Computed values

With ωB97M-V/SMD//B3LYP-D4 with no outer waters, we obtain for the aqueous conversion of [Ga(C2H8N2)2(H2O)2]³⁺ (octahedral, singlet, ligand bound by 4 amine N) to [Ga(C2H8N2)(C2H9N2)(OH)(H2O)]³⁺ (trigonal bipyramidal, singlet, ligand bound by 3 amine N, protonated at amine N) (balanced by liquid water; ligand, in any protonation state: ethylenediamine) (remark: not checked against measurements) a ΔG°(25 °C) of 22.8 kJ/mol.